Simulation summary

PrIr3Al2 (P6/mmm) by r2SCAN meta-GGA => ratio of the second-greatest to the greatest of the three principal plasma energies 0.46, share of sunlight that a flat surface absorbs 36 %, transmittance of daylight through a film 10 nm thick 25 %, plasmonic quality −ε1/ε2 at 633 nm 0.23, reflectance at 633 nm 58 %, contrast of the reflectance between polarisations at 633 nm 31 points
Bi5Ga2O12 (C2/m) by r2SCAN meta-GGA => ratio of the second-greatest to the greatest of the three principal plasma energies 0.55, share of sunlight that a flat surface absorbs 79 %, transmittance of daylight through a film 10 nm thick 65 %, plasmonic quality −ε1/ε2 at 633 nm 0.00, reflectance at 633 nm 24 %, contrast of the reflectance between polarisations at 633 nm 7 points
Lu5Ge3 (lutetium germanide) (P63/mcm, #193) by r2SCAN meta-GGA => ratio of the second-greatest to the greatest of the three principal plasma energies 0.91, share of sunlight that a flat surface absorbs 52 %, transmittance of daylight through a film 10 nm thick 23 %, plasmonic quality −ε1/ε2 at 250 nm 0.00, reflectance at 250 nm 36 %, contrast of the reflectance between polarisations at 250 nm 6 points
Pd5Se2 (palladium selenide) (C2/c, #15) by r2SCAN meta-GGA => ratio of the second-greatest to the greatest of the three principal plasma energies 0.91, share of sunlight that a flat surface absorbs 41 %, transmittance of daylight through a film 10 nm thick 32 %, plasmonic quality −ε1/ε2 at 633 nm 0.23, reflectance at 633 nm 53 %, contrast of the reflectance between polarisations at 633 nm 10 points